Computed values

1. amorphous InGaZnO4, O atom (neighbours Ga at 1.86 Å (which has 4 O), Ga at 1.88 Å (4 O), In at 2.20 Å (5 O); 2.41 Å from the defect) at an O vacancy (charge +2; the missing O was bonded to 2 Ga and 1 Zn; nearest metals Ga at 1.6 Å, Zn at 1.9 Å, Zn at 2.5 Å, Ga at 2.8 Å and Zn at 3.1 Å): r2SCAN (remark: such values missed their lab check; a learned potential made the glass; includes a lasting rearrangement of the glass) electric quadrupole coupling constant C_Q of the O-17 nucleus 6.05 MHz, quadrupole asymmetry parameter η 0.27
2. amorphous 2:2:1 indium-gallium-zinc oxide, O atom (bonded to 2 In, 1 Ga and 1 Zn; to 1 In, 1 Ga and 2 Zn without the defect; 3.22 Å from the defect) at interstitial H (charge +1; as a hydroxyl; nearest metals In at 2.5 Å, In at 2.7 Å, In at 2.7 Å, In at 2.7 Å and Zn at 2.7 Å): LAK on r2SCAN geometries (remark: such values missed their lab check; a learned potential made the glass; includes a lasting rearrangement of the glass) electric quadrupole coupling constant C_Q of the O-17 nucleus -3.02 MHz
3. amorphous 3:1:1 indium-gallium-zinc oxide, O atom (bonded to 1 In, 1 Ga and 2 Zn at 1.86 to 2.13 Å), defect-free, quenched sample 4: r2SCAN (remark: such values missed their lab check; a learned potential made the glass) electric quadrupole coupling constant C_Q of the O-17 nucleus -1.67 MHz, quadrupole asymmetry parameter η 0.75
4. non-crystalline In-Ga oxide of metal composition In:Ga = 1:5, O atom (bonded to 3 Ga; 2.65 Å from the defect) at an O vacancy (charge +2; the missing O was bonded to 3 Ga; nearest metals Ga at 2.1 Å, Ga at 2.6 Å, Ga at 2.7 Å, Ga at 3.1 Å and Ga at 3.4 Å): HSE06 on r2SCAN geometries (remark: such values missed their lab check; a learned potential made the glass; includes a lasting rearrangement of the glass) electric quadrupole coupling constant C_Q of the O-17 nucleus 4.89 MHz